Crystal, System, Functional, Remark, Principal ¹⁰¹Ru hyperfine value (smallest in size) [MHz], Principal ¹⁰¹Ru hyperfine value (middle in size) [MHz], Principal ¹⁰¹Ru hyperfine value (largest in size) [MHz], Core-polarization part of the isotropic ¹⁰¹Ru hyperfine coupling [MHz]
4H-SiC, "Ru interstitial, 4H polytype, charge -1, spin 1/2, about C1 symmetry, nucleus: Ru with 4 C at 2.00 to 2.17 Å and 6 Si at 2.16 to 2.48 Å, part of the defect and with the most spin", HSE06, "transition-metal guests' couplings missed their lab check; the orbital term is left out, and may be large", 5.40, 42.2, 70.1, 8.89